| Formula | Space group | System | Functional | Mean distance to the closest neighbouring atom [Å] | Height difference between the highest and lowest nuclei in the film [Å] | Smallest interatomic separation [Å] |
|---|---|---|---|---|---|---|
| NbW3Mo6 | P2_1/m, no. 11 | (010) face, 4.4 Å thick film | r2SCAN | 2.563 | 2.227 | 2.543 |